First-principles data

formula, space group, functional, theoretical density [g/cc], energy above the convex hull of competing phases [meV atom⁻¹], cohesive energy (E_coh) [eV per atom]
orthorhombic AlSbO4, "Cmm2, orthorhombic", DFT-r2SCAN, 5.76, 29, 5.20